compound & theory & remark & result \\
\hline
Cu/Co(2 ML)/Rh(111) (single adatom, pseudomorphic film) & PBEsol & not checked against measurements; the adatom is metastable, as it's lower once it enters or rearranges the surface; the added element's arrangement is assumed & hopping diffusion barrier in the easiest direction 0.080 eV \\
lone Cu ad-atom on Au(100) & RPBE & the same calculation in r2SCAN+rVV10 missed its lab check on barriers & hopping diffusion barrier in the easiest direction 0.721 eV; barrier for exchange with a surface atom 0.191 eV \\
single Mo atom adsorbed on clean InAs(110) & r2SCAN+rVV10 & this method missed its lab check on barriers; the adatom is metastable, as it's lower once it enters or rearranges the surface; it may sink or react before it hops; it lies within the top layers, so is no ordinary adatom; functionals disagree on its spin & hopping diffusion barrier in the easiest direction 0.735 eV \\
a single Co adatom on Cu(100) with Cr in a quarter of its top layer & RPBE & not checked against measurements; the search for paths was incomplete; the added element's arrangement is assumed & hopping diffusion barrier in the easiest direction 0.597 eV; barrier for exchange with a surface atom 0.706 eV \\
isolated Mg atom on H–Si(111) with one H bonded to every outermost Si atom & r2SCAN+rVV10 & this method missed its lab check on barriers & hopping diffusion barrier in the easiest direction 0.009 eV \\
single adsorbed silver atom on (111)-oriented iridium strained 1.5% in biaxial tension & r2SCAN+rVV10 & not checked against measurements; the program warned about an electronic state & hopping diffusion barrier in the easiest direction 0.120 eV \\
lone Ge ad-atom on Re(0001) & PBEsol & the same calculation in r2SCAN+rVV10 missed its lab check on barriers & hopping diffusion barrier in the easiest direction 0.168 eV \\
a single Re adatom on Mo(110) & RPBE & the same calculation in r2SCAN+rVV10 missed its lab check on barriers & hopping diffusion barrier in the easiest direction 0.752 eV \\
Ag/V(110) (single adatom) & PBEsol & the same calculation in r2SCAN+rVV10 missed its lab check on barriers & hopping diffusion barrier in the easiest direction 0.189 eV \\
a single Nb adatom on Ni(111) & RPBE & the same calculation in r2SCAN+rVV10 missed its lab check on barriers & hopping diffusion barrier in the easiest direction 0.109 eV \\
isolated Ni adatom on Pt(111) under 1.5% biaxial compressive strain & r2SCAN+rVV10 & not checked against measurements & hopping diffusion barrier in the easiest direction 0.244 eV \\
single Pd atom adsorbed on clean RuAl(110) & rev-vdW-DF2 & the same calculation in r2SCAN+rVV10 missed its lab check on barriers & hopping diffusion barrier in the easiest direction 0.449 eV \\